Calculated properties

Crystal  Symmetry  Case  Functional  Remark  Result
ordered HfS0.5Se1.5  C2/m  sheet, 2 layers  r²SCAN  -  electron affinity 5.09 eV
LaZnSbO  -  (100) film, about 8 Å thick (on the ordered crystal's own axes), with As for the outermost Sb  WC  -  calculated band gap 0.73 eV
GeBi2Te4  R-3m  sheet, 1 layer  r2SCAN+rVV10  -  ionization potential 5.39 eV
ordered Sn0.5Ge0.5  P6_3mc  (10-10) surface, 7.5 Å film, hydrogen-capped  LDA  doubtful: it includes the strain energy of another functional's geometry  surface energy relative to the bulk and H2 molecules 0.333 J/m²